Computed values

otherwise bare GaAs(110), reaction CH3* + H* → CH4(g) (recombinative desorption) at two bonded surface atoms (Ga-CH3 and P-H), 1.35 nm² cell by r2SCAN+rVV10 => zero-point correction to the activation barrier -0.09 eV, zero-point correction to the reaction energy (to the separated products) 0.01 eV
BH-covered Ir(100), 1.19 nm² cell by RPBE//rev-vdW-DF2 => mean formation energy per adsorbate (14.3 per nm², against BH3(g) and H2(g)) -1.88 eV, mean formation energy per adsorbate (15.9 per nm², against BH3(g) and H2(g)) -1.78 eV, mean formation energy per adsorbate (21.0 per nm², against BH3(g) and H2(g)) -1.41 eV